Relaxed structures from a DFT study of interstitial Zn at the Ga core of the perfect 60° dislocation in GaAs (F-43m)

They can include metastable forms and reference structures, such as a clean host or a free molecule. Learned potentials proposed many of the starting structures, and made any amorphous part.

The defect in the dipole's cell (As288Ga288Zn), relaxed in r2SCAN:
577
Lattice="18.9511 -19.7375 -0.8986 22.6495 19.7375 0.508 0 0 16.0337" pbc="T T T"
As 24.783 -0.442 -0.223
As 23.004 -3.713 0.017
Ga 18.328 -2.881 0.001
Ga 25.307 -2.873 0.027
Ga 23.173 -6.174 0.144
As 16.093 -3.757 0.086
As 20.653 -16.856 0.208
Ga 23.03 -16.022 0.205
As 23.191 -13.555 0.235
As 25.606 -10.27 0.232
Ga 20.923 -9.453 0.222
As 20.867 -6.994 0.164
As 27.957 -6.91 0.213
Ga 16.26 -6.197 0.223
As 30.347 -3.404 0.204
Ga 16.124 -16.032 0.259
As 16.274 -13.58 0.322
Ga 25.554 -12.762 0.252
Ga 18.578 -12.739 0.262
As 18.619 -10.285 0.265
Ga 27.952 -9.432 0.273
Ga 30.299 -5.976 0.281
Ga 14.06 -9.486 0.383
As 14.005 -7.063 0.388
Ga 11.64 -3.02 0.415
As 11.134 -0.645 0.384
As 11.776 -10.297 0.507
Ga 32.917 -2.717 0.479
Ga 9.469 -6.371 0.619
As 7.156 -7.05 0.723
As 9.466 -3.988 0.742
As 40.454 -0.438 0.669
As 33.596 -0.307 0.659
Ga 35.981 0.436 0.666
As 36.465 2.865 0.827
Ga 5.166 -2.856 0.875
Ga 1.216 0.445 1.049
Ga 32.105 3.946 1.01
Ga 34.431 7.033 0.955
As 5.706 -0.439 1.073
Ga 8.132 0.331 1.067
As 8.821 2.744 1.139
As 32.118 6.339 1.05
As 29.865 3.11 1.19
Ga 27.556 7.069 1.232
Ga 29.806 10.28 1.163
Ga 11.354 3.451 1.267
As 11.312 6.004 1.252
Ga 13.647 6.925 1.329
As 13.653 9.448 1.278
As 27.516 9.491 1.253
Ga 15.998 10.272 1.349
Ga 25.327 13.589 1.339
Ga 25.431 3.74 1.419
As 18.4 6.154 1.411
As 25.306 6.186 1.354
Ga 20.706 6.983 1.407
As 20.664 9.445 1.377
Ga 22.969 10.281 1.351
As 23.022 12.739 1.379
As 16.061 12.76 1.353
Ga 18.422 13.556 1.395
As 25.499 16.042 1.419
As 14.44 -0.545 1.546
As 16.248 2.835 1.467
As 23.197 2.859 1.514
Ga 18.55 3.687 1.498
As 18.625 16.02 1.457
Ga 21.001 16.865 1.463
Ga 16.667 0.386 1.673
As 21.347 -0.443 1.759
As 28.163 -0.36 1.847
Ga 23.601 0.42 1.751
Ga 30.265 0.759 1.766
As 19.51 -3.719 2.027
Ga 21.785 -2.884 1.992
As 26.586 -3.665 2.073
Ga 14.927 -2.931 2.072
Ga 28.917 -2.749 2.124
Ga 19.537 -16.021 2.218
Ga 22.037 -12.734 2.239
As 22.087 -10.27 2.229
Ga 24.417 -9.455 2.226
As 17.413 -7.017 2.227
As 24.379 -6.981 2.164
Ga 19.691 -6.174 2.16
Ga 26.703 -6.14 2.192
As 17.201 -16.881 2.251
As 19.707 -13.563 2.259
Ga 15.17 -12.736 2.34
As 29.114 -10.314 2.296
Ga 17.476 -9.463 2.274
As 31.472 -6.879 2.312
As 15.191 -10.301 2.371
Ga 12.864 -6.268 2.41
Ga 33.849 -6.115 2.449
As 12.745 -3.855 2.397
Ga 10.632 -9.525 2.535
As 34.015 -3.629 2.502
As 10.608 -7.127 2.594
Ga 36.453 -2.86 2.566
As 36.99 -0.434 2.684
Ga 39.366 0.422 2.675
Ga 32.514 0.692 2.673
Ga 6.069 -6.208 2.751
Ga 8.458 -3.095 2.789
Ga 35.438 3.772 2.848
As 6.156 -3.776 2.852
As 35.528 6.197 2.935
As 33.149 3.045 2.964
As 9.049 -0.728 3.091
As 2.273 -0.413 3.051
Ga 4.651 0.438 3.078
As 5.205 2.866 3.107
Ga 7.653 3.622 3.138
Ga 30.984 7.105 3.082
As 30.959 9.509 3.14
Ga 28.733 3.91 3.198
As 7.758 6.115 3.162
As 28.7 6.317 3.229
Ga 10.136 6.893 3.235
As 12.665 2.705 3.31
As 24.108 9.454 3.347
Ga 12.483 10.324 3.26
Ga 26.391 10.3 3.277
As 26.422 12.738 3.324
Ga 13.144 0.234 3.429
As 26.57 2.922 3.442
Ga 14.985 3.637 3.427
As 14.874 6.124 3.357
As 21.877 6.16 3.417
Ga 17.201 6.968 3.401
Ga 24.157 7.005 3.365
As 17.174 9.447 3.364
Ga 19.503 10.265 3.382
As 19.566 12.732 3.399
Ga 21.896 13.566 3.393
Ga 24.429 16.892 3.438
As 19.76 2.858 3.53
Ga 22.034 3.704 3.506
As 22.093 16.024 3.461
As 17.889 -0.447 3.726
Ga 20.148 0.411 3.724
As 24.776 -0.434 3.811
Ga 26.981 0.51 3.781
As 23.002 -3.712 4.027
Ga 18.329 -2.881 4.01
Ga 25.305 -2.868 4.032
As 16.094 -3.756 4.095
As 20.642 -16.858 4.216
Ga 23.024 -16.024 4.214
As 23.186 -13.558 4.243
As 25.602 -10.274 4.241
Ga 20.921 -9.454 4.23
As 20.865 -6.994 4.173
As 27.95 -6.919 4.219
Ga 16.262 -6.196 4.231
Ga 23.171 -6.174 4.153
As 30.321 -3.429 4.193
Ga 16.116 -16.036 4.266
As 16.27 -13.583 4.329
Ga 25.551 -12.765 4.261
Ga 18.574 -12.741 4.27
As 18.617 -10.287 4.273
Ga 27.948 -9.438 4.282
Ga 30.289 -5.983 4.283
Ga 14.063 -9.482 4.391
As 14.006 -7.06 4.396
Ga 11.642 -3.021 4.423
As 11.137 -0.646 4.392
As 11.78 -10.292 4.515
Ga 32.861 -2.729 4.493
Ga 9.47 -6.371 4.626
As 7.158 -7.052 4.73
As 40.416 -0.434 4.679
As 33.471 -0.307 4.681
Ga 35.887 0.443 4.676
As 9.468 -3.988 4.75
As 36.454 2.864 4.831
Ga 5.17 -2.855 4.881
Ga 32.128 3.959 5
Ga 34.437 7.04 4.96
As 5.715 -0.44 5.078
Ga 8.138 0.331 5.073
Ga 1.194 0.444 5.059
As 8.823 2.745 5.146
As 32.126 6.35 5.06
As 29.882 3.141 5.173
Ga 29.81 10.277 5.168
Ga 11.356 3.452 5.275
As 11.312 6.004 5.26
Ga 13.647 6.925 5.337
Ga 27.557 7.075 5.258
As 13.652 9.448 5.285
As 27.517 9.495 5.269
Ga 25.328 13.589 5.343
Ga 25.44 3.747 5.447
As 18.4 6.152 5.419
As 25.306 6.191 5.37
Ga 20.706 6.982 5.415
As 20.665 9.443 5.384
Ga 15.996 10.277 5.358
Ga 22.969 10.281 5.358
As 23.025 12.737 5.385
As 16.055 12.769 5.362
Ga 18.417 13.561 5.405
As 25.503 16.04 5.423
As 16.248 2.835 5.476
As 23.203 2.863 5.531
Ga 18.55 3.687 5.508
As 18.612 16.026 5.47
Ga 20.989 16.866 5.474
As 14.442 -0.544 5.555
Ga 16.67 0.387 5.684
As 21.341 -0.442 5.776
As 28.247 -0.355 5.8
Ga 23.59 0.423 5.771
As 19.511 -3.718 6.037
Ga 21.785 -2.882 6.002
Ga 30.234 0.921 6.03
As 26.592 -3.655 6.079
Ga 14.929 -2.93 6.081
Ga 28.934 -2.766 6.127
Ga 19.531 -16.021 6.227
Ga 22.035 -12.734 6.248
As 22.087 -10.268 6.237
Ga 24.417 -9.453 6.234
As 17.414 -7.014 6.236
As 24.381 -6.978 6.172
Ga 19.691 -6.172 6.169
Ga 26.707 -6.135 6.198
As 17.19 -16.882 6.261
As 19.704 -13.563 6.267
Ga 15.176 -12.729 6.348
As 29.113 -10.318 6.304
Ga 17.478 -9.46 6.282
As 31.466 -6.885 6.316
As 15.195 -10.295 6.38
Ga 12.867 -6.266 6.419
As 12.747 -3.853 6.407
Ga 10.635 -9.522 6.543
Ga 33.841 -6.113 6.461
As 33.99 -3.623 6.514
As 10.61 -7.124 6.603
Ga 36.428 -2.858 6.576
As 36.914 -0.421 6.698
Ga 39.324 0.426 6.688
Ga 32.525 0.733 6.736
Ga 6.071 -6.206 6.757
Ga 8.46 -3.094 6.797
As 6.157 -3.775 6.859
Ga 35.458 3.789 6.854
As 35.535 6.211 6.943
As 2.283 -0.417 7.045
As 33.174 3.076 6.971
As 9.049 -0.727 7.1
Ga 4.658 0.438 7.079
As 5.206 2.865 7.112
Ga 7.654 3.621 7.144
Ga 30.99 7.112 7.09
As 30.961 9.515 7.149
Ga 28.78 3.896 7.228
As 7.757 6.113 7.17
As 28.714 6.307 7.244
Ga 10.136 6.891 7.243
As 12.664 2.706 7.318
Ga 12.481 10.321 7.267
Ga 26.386 10.315 7.283
As 26.421 12.748 7.332
Ga 13.143 0.235 7.436
As 26.607 2.909 7.449
Ga 14.983 3.638 7.436
As 14.873 6.124 7.365
As 21.876 6.162 7.426
Ga 17.201 6.967 7.408
Ga 24.153 7.013 7.373
As 17.175 9.444 7.368
As 24.107 9.461 7.356
Ga 19.504 10.262 7.387
As 19.569 12.728 7.401
Ga 21.899 13.562 7.398
Ga 24.435 16.888 7.442
As 19.76 2.86 7.54
Ga 22.034 3.706 7.516
As 22.099 16.02 7.46
As 17.891 -0.444 7.739
Ga 20.149 0.413 7.739
As 24.816 -0.428 7.807
Ga 27.046 0.487 7.774
As 23.008 -3.708 8.035
Ga 18.331 -2.878 8.02
Ga 25.312 -2.866 8.042
As 16.096 -3.753 8.104
As 20.648 -16.857 8.219
Ga 23.027 -16.023 8.219
As 25.601 -10.275 8.249
Ga 20.923 -9.452 8.239
As 20.868 -6.992 8.181
As 27.946 -6.924 8.227
Ga 16.264 -6.193 8.24
Ga 23.174 -6.171 8.161
As 30.306 -3.449 8.211
Ga 16.121 -16.032 8.281
As 16.271 -13.579 8.339
As 23.187 -13.557 8.251
Ga 25.551 -12.766 8.268
Ga 18.576 -12.739 8.28
As 18.619 -10.284 8.282
Ga 27.946 -9.441 8.289
Ga 30.286 -6 8.29
Ga 14.068 -9.477 8.4
As 14.009 -7.056 8.406
Ga 11.642 -3.019 8.432
As 11.136 -0.645 8.401
As 11.785 -10.284 8.525
Ga 32.819 -2.75 8.513
Ga 9.471 -6.368 8.635
As 7.158 -7.046 8.738
As 40.448 -0.441 8.652
Ga 35.864 0.466 8.727
As 9.468 -3.986 8.759
As 33.375 -0.303 8.756
As 36.449 2.878 8.85
Ga 5.17 -2.856 8.889
Ga 1.214 0.444 9.049
Ga 32.142 3.979 8.997
Ga 34.446 7.049 8.97
As 5.713 -0.44 9.086
Ga 8.136 0.33 9.082
As 32.135 6.366 9.071
As 8.822 2.744 9.154
As 29.952 3.068 9.18
Ga 27.552 7.094 9.249
Ga 29.809 10.285 9.174
Ga 11.354 3.451 9.283
As 11.311 6.003 9.269
Ga 13.646 6.925 9.345
As 13.651 9.446 9.293
As 27.514 9.51 9.271
Ga 25.45 3.75 9.435
As 18.398 6.154 9.427
As 25.308 6.195 9.37
Ga 20.704 6.984 9.424
As 20.664 9.445 9.393
Ga 15.997 10.269 9.362
Ga 22.968 10.283 9.368
As 23.024 12.739 9.394
As 16.061 12.756 9.36
Ga 18.422 13.553 9.406
Ga 25.328 13.59 9.355
As 25.503 16.041 9.432
As 16.245 2.837 9.484
As 23.214 2.865 9.535
Ga 18.547 3.689 9.515
As 18.624 16.017 9.457
Ga 21 16.861 9.472
As 14.438 -0.543 9.563
Ga 16.665 0.388 9.692
As 21.366 -0.436 9.783
As 28.293 -0.375 9.8
Ga 23.625 0.427 9.771
As 19.517 -3.713 10.046
Ga 21.793 -2.877 10.011
As 26.588 -3.669 10.089
Ga 14.928 -2.928 10.09
Ga 28.921 -2.772 10.144
Ga 19.544 -16.018 10.233
As 22.088 -10.268 10.246
Ga 24.417 -9.455 10.243
As 17.418 -7.011 10.245
As 24.379 -6.981 10.182
Ga 19.696 -6.168 10.178
Ga 26.704 -6.143 10.209
Zn 30.233 0.892 10.16
As 17.209 -16.877 10.267
As 19.709 -13.561 10.276
Ga 22.039 -12.732 10.256
As 29.113 -10.316 10.313
Ga 17.482 -9.456 10.292
As 31.471 -6.887 10.324
Ga 15.183 -12.723 10.36
As 15.198 -10.29 10.39
Ga 12.867 -6.263 10.428
As 12.746 -3.851 10.416
Ga 33.852 -6.134 10.459
As 34.023 -3.65 10.49
Ga 10.637 -9.517 10.552
As 10.611 -7.12 10.612
Ga 36.464 -2.87 10.569
As 37.028 -0.443 10.649
Ga 39.397 0.425 10.661
Ga 6.07 -6.207 10.768
Ga 8.458 -3.095 10.806
As 6.156 -3.776 10.869
Ga 32.659 0.775 10.888
Ga 35.48 3.801 10.883
As 33.173 3.138 10.997
As 35.539 6.222 10.958
As 9.047 -0.727 11.109
As 2.279 -0.414 11.051
Ga 4.655 0.438 11.087
As 5.206 2.866 11.12
Ga 30.986 7.129 11.092
Ga 7.653 3.622 11.153
Ga 28.808 3.938 11.163
As 7.758 6.114 11.178
As 28.707 6.337 11.23
As 30.962 9.528 11.156
As 12.663 2.706 11.327
Ga 10.136 6.891 11.252
Ga 12.482 10.32 11.277
Ga 26.388 10.309 11.295
As 26.421 12.744 11.343
Ga 13.141 0.234 11.446
As 26.628 2.945 11.439
Ga 14.981 3.638 11.444
As 14.872 6.125 11.374
As 21.876 6.162 11.432
Ga 17.2 6.967 11.417
Ga 24.155 7.008 11.379
As 17.174 9.444 11.377
As 24.107 9.458 11.364
Ga 19.504 10.263 11.396
As 19.568 12.729 11.409
Ga 21.898 13.564 11.407
As 19.759 2.861 11.544
Ga 22.033 3.706 11.517
As 22.099 16.023 11.468
Ga 24.434 16.892 11.45
As 17.89 -0.445 11.741
Ga 20.147 0.414 11.737
Ga 27.044 0.526 11.687
As 24.834 -0.422 11.835
As 23.016 -3.701 12.045
Ga 18.33 -2.879 12.027
As 16.095 -3.753 12.112
Ga 25.324 -2.862 12.052
As 20.651 -16.856 12.23
Ga 23.03 -16.022 12.229
Ga 20.927 -9.447 12.248
As 20.872 -6.987 12.19
As 27.956 -6.914 12.236
Ga 16.264 -6.193 12.248
Ga 23.179 -6.166 12.17
As 30.339 -3.425 12.215
Ga 16.145 -16.023 12.291
As 16.281 -13.573 12.349
As 23.19 -13.555 12.26
Ga 25.554 -12.763 12.277
Ga 18.585 -12.734 12.289
As 18.623 -10.28 12.291
As 25.605 -10.271 12.257
Ga 27.951 -9.436 12.299
Ga 30.3 -5.986 12.299
Ga 14.066 -9.477 12.41
As 14.008 -7.057 12.414
Ga 11.641 -3.02 12.441
As 11.134 -0.645 12.411
As 11.782 -10.283 12.535
Ga 32.905 -2.78 12.496
Ga 9.469 -6.37 12.644
As 7.156 -7.049 12.748
As 33.746 -0.391 12.68
As 40.45 -0.436 12.669
Ga 36.093 0.449 12.692
As 9.466 -3.987 12.769
Ga 30.561 0.792 12.793
Ga 5.168 -2.855 12.898
As 36.488 2.882 12.86
Ga 32.107 4.012 13.023
Ga 34.441 7.05 12.984
As 5.709 -0.439 13.095
Ga 8.134 0.331 13.091
Ga 1.215 0.445 13.062
As 32.12 6.39 13.083
As 8.821 2.744 13.163
As 29.883 3.128 13.177
Ga 29.807 10.281 13.186
Ga 11.354 3.451 13.292
As 11.311 6.004 13.277
Ga 27.555 7.075 13.262
As 13.652 9.448 13.303
As 27.516 9.495 13.283
Ga 25.447 3.741 13.435
As 18.399 6.154 13.435
As 25.307 6.187 13.378
Ga 13.646 6.925 13.355
Ga 20.705 6.983 13.431
As 20.664 9.445 13.401
Ga 15.998 10.27 13.373
Ga 22.968 10.282 13.376
As 23.023 12.739 13.403
As 16.061 12.757 13.373
Ga 18.422 13.553 13.416
Ga 25.327 13.591 13.363
As 25.5 16.043 13.441
As 16.246 2.836 13.492
As 23.206 2.866 13.535
Ga 18.548 3.688 13.522
As 18.629 16.018 13.469
Ga 21.005 16.866 13.482
As 14.44 -0.544 13.571
Ga 16.667 0.387 13.698
As 21.346 -0.441 13.781
Ga 23.595 0.428 13.773
As 28.371 -0.325 13.85
Ga 21.787 -2.881 14.016
As 19.512 -3.717 14.053
As 26.608 -3.641 14.102
Ga 14.927 -2.93 14.098
Ga 19.549 -16.017 14.245
As 24.39 -6.969 14.19
Ga 19.692 -6.172 14.186
Ga 26.718 -6.125 14.217
Ga 28.959 -2.766 14.158
As 17.217 -16.877 14.281
As 19.714 -13.559 14.285
Ga 22.043 -12.729 14.265
As 22.093 -10.263 14.254
As 29.115 -10.314 14.322
Ga 17.478 -9.461 14.3
Ga 24.424 -9.447 14.251
As 17.415 -7.015 14.253
As 31.472 -6.878 14.338
Ga 15.176 -12.733 14.367
As 15.193 -10.298 14.398
Ga 12.864 -6.267 14.436
As 12.745 -3.854 14.424
Ga 33.854 -6.129 14.475
As 34.033 -3.646 14.521
Ga 10.63 -9.524 14.562
As 10.607 -7.125 14.621
Ga 36.475 -2.867 14.583
Ga 32.782 0.705 14.617
As 37.061 -0.447 14.706
Ga 39.414 0.423 14.698
Ga 6.068 -6.207 14.777
Ga 8.456 -3.095 14.815
As 6.154 -3.776 14.878
Ga 35.451 3.778 14.882
As 33.142 3.085 14.978
As 35.532 6.203 14.963
As 9.045 -0.728 15.118
As 2.276 -0.413 15.067
Ga 4.653 0.438 15.098
As 5.207 2.866 15.13
Ga 30.974 7.116 15.116
Ga 7.653 3.622 15.162
Ga 28.755 3.868 15.233
As 7.758 6.114 15.187
As 28.705 6.287 15.241
As 30.955 9.516 15.17
Ga 30.376 0.285 15.323
As 12.664 2.706 15.335
Ga 10.137 6.892 15.261
Ga 12.483 10.324 15.287
Ga 26.388 10.308 15.302
As 14.873 6.124 15.383
As 21.875 6.162 15.441
Ga 17.201 6.967 15.426
Ga 24.155 7.006 15.387
As 17.175 9.445 15.387
As 24.107 9.456 15.372
Ga 19.504 10.264 15.406
As 19.568 12.73 15.42
As 26.42 12.743 15.351
Ga 21.897 13.565 15.417
Ga 13.141 0.234 15.453
As 26.579 2.902 15.454
Ga 14.983 3.637 15.453
Ga 22.032 3.706 15.525
As 22.097 16.024 15.48
Ga 24.433 16.892 15.462
As 19.759 2.859 15.551
Ga 20.147 0.411 15.746
As 17.889 -0.447 15.75
Ga 27 0.482 15.788
